Mn-Co-Ni compound Mn3Co3Ni2 in P4mm, No. 99 | rSCAN | DOS near EF (about ±0.2 eV): 0.571 states/eV per atom | spin polarization ratio near the Fermi energy: -53.36 % | maximum local spin moment: 3.428 Bohr magnetons
nickel zinc selenide (NiZnSe2) in R-3m, No. 166, (0001) biaxial strain, ε∥ = -2.4%, ε⊥ = 0 | r2SCAN | DOS near EF (about ±0.2 eV): 0.596 states/eV per atom | mean Fermi speed: 5.119 10⁵ m/s | strain energy: 14.11 meV per atom | ⟨σ∥⟩ (tension positive): -5.926 GPa
Mn-Fe-Ni compound MnFeNi2 in P4/mmm, No. 123 | PBEsol | DOS near EF (about ±0.2 eV): 0.803 states/eV per atom | mean Fermi speed: 3.510 10⁵ m/s | spin polarization ratio near the Fermi energy: -37.35 % | maximum local spin moment: 3.293 Bohr magnetons
palladium silicide (PdSi) in Pm-3m, No. 221 | PW91 | DOS near EF (about ±0.2 eV): 0.394 states/eV per atom | mean Fermi speed: 8.471 10⁵ m/s | Voigt–Reuss–Hill shear modulus: 20.30 GPa | VRH-averaged elastic modulus E: 58.02 GPa | structural energy difference relative to the P213 form: 98.04 meV per atom | Poisson's ratio (Hill): 0.429
Hf3ZrCN3 in Pm, No. 6 | rev-vdW-DF2 | DOS near EF (about ±0.2 eV): 0.263 states/eV per atom
Au-Ni-Pd-Sn compound AuNiPdSn in P3m1, No. 156, (11-20) in-plane biaxial strain of +1.2% | PBEsol | DOS near EF (about ±0.2 eV): 0.505 states/eV per atom | mean Fermi speed: 4.759 10⁵ m/s | strain energy: 1.083 meV per atom | ⟨σ∥⟩ (tension positive): 0.871 GPa
Cu-Zr compound CuZr in Cm, No. 8 | r2SCAN | DOS near EF (about ±0.2 eV): 0.937 states/eV per atom
body-centered cubic Na | PBEsol+D3(BJ) | DOS near EF (about ±0.2 eV): 0.435 states/eV per atom | mean Fermi speed: 10.84 10⁵ m/s | Voigt–Reuss–Hill shear modulus: 3.43 GPa | VRH-averaged elastic modulus E: 9.21 GPa | elastic stiffness c11: 10.92 GPa | elastic stiffness c12: 9.11 GPa; vs experimental value: shear modulus = 2.53 GPa (bcc, 298 K), Young's modulus = 6.8 GPa (bcc), C11 = 7.39 GPa (cubic, single crystal, 299 K), C12 = 6.1 GPa (bcc, single crystal, 298 K)
Ta2PSbS2 in Cm | MS2 | DOS near EF (about ±0.2 eV): 0.332 states/eV per atom
indium tin nitride (InSn2N) in P6_3/mmc, No. 194 | PBE (remark: doubtful: the k-mesh, or the interpolation on it, may be too coarse) | DOS near EF (about ±0.2 eV): 0.380 states/eV per atom
NbRuCN in P3m1, No. 156 | WC | DOS near EF (about ±0.2 eV): 0.639 states/eV per atom | mean Fermi speed: 3.022 10⁵ m/s
Ge2SbGaTe5 in P3m1, No. 156, (0001) in-plane biaxial strain of -1.5% | rev-vdW-DF2 | DOS near EF (about ±0.2 eV): 0.333 states/eV per atom | strain energy: 2.941 meV per atom | ⟨σ∥⟩ (tension positive): -1.086 GPa
Cd-Cu compound CdCu2 in I4/mmm, No. 139, same cell size and shape as ScCu2 | PBE | DOS near EF (about ±0.2 eV): 0.305 states/eV per atom | mean Fermi speed: 12.13 10⁵ m/s
vanadium ruthenium silicide (VRuSi) in P31m, No. 157 | r2SCAN+rVV10 (remark: doubtful: the average over energy may be far from the value at the Fermi level itself, and can even change the other way) | DOS near EF (about ±0.2 eV): 1.031 states/eV per atom
tin platinum cobalt oxide (SnPtCo2O4) in C2/m, No. 12 | PBE | DOS near EF (about ±0.2 eV): 0.251 states/eV per atom
potassium palladium fluoride (K2PdF4) in I4/mmm, No. 139, same cell size and shape as K2NiF4 | LDA | DOS near EF (about ±0.2 eV): 0.272 states/eV per atom